DFT results

## triclinic AuAlClBr$_3$ [P1, No. 1]
r2SCAN+D3(BJ) results
directionally averaged hole effective mass (harmonic mean): 0.953 m_e

## monoclinic ordered WS$_{1.5}$Te$_{0.5}$ [C2/m, No. 12], two-dimensional (2D) nanosheet, 1-layer slab
HSE06+D3(BJ) results
remark: doubtful
directionally averaged hole effective mass (harmonic mean): 0.436 m_e

## orthorhombic BaMg$_2$S$_3$ [Immm, No. 71]
WC results
directionally averaged hole effective mass (harmonic mean): 0.479 m_e

## cubic Li$_4$Hf$_3$TiRh$_4$Pb$_4$ [P$\bar{4}$3m, No. 215]
GGA-PBEsol results
remark: doubtful
directionally averaged hole effective mass (harmonic mean): 0.656 m_e

## monoclinic Mg$_2$ZnCdS$_4$ [Cm, No. 8]
HSE06 hybrid DFT results
directionally averaged hole effective mass (harmonic mean): 0.657 m_e
energy of mixing ΔE$_{mix}$ (reference states: MgCdS$_2$ and MgZnS$_2$, both in space group Cm): 2.679 meV atom⁻¹

## MgZn4CdHg4Se4Te6 [P1]
DFT-LDA results
directionally averaged hole effective mass (harmonic mean): 0.117 m_e
energy of mixing ΔE$_{mix}$ (reference states: Zn$_2$CdHg$_2$Se$_2$Te$_3$ and MgZn$_2$Hg$_2$Se$_2$Te$_3$, both in space group P1): -3.334 meV atom⁻¹

## tetragonal LiAgMoO$_4$ [I$\bar{4}$, No. 82]
GGA-PBEsol results
remark: doubtful
directionally averaged hole effective mass (harmonic mean): 8.995 m_e

## monoclinic LuScTa$_2$O$_8$ [P2, No. 3]
GGA-PBEsol results
remark: doubtful
directionally averaged hole effective mass (harmonic mean): 2.065 m_e

## rhombohedral In$_2$CrAlO$_6$ [R3, No. 146]
DFT-LDA results
directionally averaged hole effective mass (harmonic mean): 3.258 m_e
G$_{Hill}$: 97.27 GPa
Young's modulus (Voigt–Reuss–Hill average): 251.1 GPa
elastic constant C$_{11}$: 379.5 GPa
elastic constant C$_{12}$: 174.9 GPa
elastic constant C$_{13}$: 129.0 GPa

## SrCuInSe3 [P21/m]
r2SCAN+D3(BJ)-ATM results
remark: doubtful
directionally averaged hole effective mass (harmonic mean): 0.835 m_e

## rhombohedral RbNaLiAsCl$_6$ [R3, No. 146]
HSE06 hybrid DFT results
remark: doubtful
directionally averaged hole effective mass (harmonic mean): 5.746 m_e

## SiSe2 [P-4m2], sheet, 2 layers
DFT-LDA results
directionally averaged hole effective mass (harmonic mean): 0.530 m_e

## orthorhombic SrAlGaS$_4$ [I222, No. 23]
SCAN results
remark: doubtful
directionally averaged hole effective mass (harmonic mean): 0.892 m_e

## monoclinic Ni$_2$Ge$_3$O$_8$ [C2/m, No. 12]
r2SCAN meta-GGA results
remark: doubtful
directionally averaged hole effective mass (harmonic mean): 1.853 m_e

## orthorhombic sodium thioarsenate (Na$_3$AsS$_4$) [Pmn2$_1$, No. 31]
GGA-PBEsol results
remark: doubtful
directionally averaged hole effective mass (harmonic mean): 2.833 m_e

## trigonal Ga$_2$BP$_3$ [P3m1, No. 156]
r2SCAN meta-GGA results
directionally averaged hole effective mass (harmonic mean): 0.245 m_e

## Cs2ThI2Br4 [No. 139]
r2SCAN meta-GGA results
remark: doubtful
directionally averaged hole effective mass (harmonic mean): 1.293 m_e

## GeBi2Se4 [R3m]
rev-vdW-DF2 results
directionally averaged hole effective mass (harmonic mean): 0.382 m_e

## half-Heusler HfRhAs
r2SCAN meta-GGA results
directionally averaged hole effective mass (harmonic mean): 0.249 m_e

## trigonal KNaCu$_2$Te$_2$ [P$\bar{3}$m1, No. 164]
r2SCAN meta-GGA results
directionally averaged hole effective mass (harmonic mean): 0.225 m_e

## orthorhombic Cd$_3$HgS$_2$SeTe [Amm2, No. 38]
r2SCAN meta-GGA results
remark: doubtful: the gap is so narrow that the bands may be inverted
directionally averaged hole effective mass (harmonic mean): 0.165 m_e

## CdSnCl6 [R-3]
optB86b-vdW results
remark: doubtful
directionally averaged hole effective mass (harmonic mean): 2.099 m_e

## Ge2SeTe [R3m]
rev-vdW-DF2 results
remark: doubtful: the gap is so narrow that the bands may be inverted
directionally averaged hole effective mass (harmonic mean): 0.301 m_e

## monoclinic AgNCO [P2$_1$/m, No. 11]
r2SCAN meta-GGA results
directionally averaged hole effective mass (harmonic mean): 1.570 m_e